Computed values

Sc3Zr2N5 in I4/mmm, spin-orbit: if heavy | phonons alone in r2SCAN, at 300 K | resistivity due to phonon scattering at 300 K, calculated with the r2SCAN functional and any correction for spin-orbit interaction 12.10 μΩ·cm | electron λ_mfp (300 K, r2SCAN, any SOC correction applied) 12.2 nm
hexagonal Ga2Ru2Ge6Te3 in P-6m2 | r²SCAN | density 6.43 g/cm^3 | energy above the lowest-energy combination of other phases 226 meV atom⁻¹ | cohesive energy Ec 3.77 eV per atom | total DOS at the Fermi energy 0.23 per eV per atom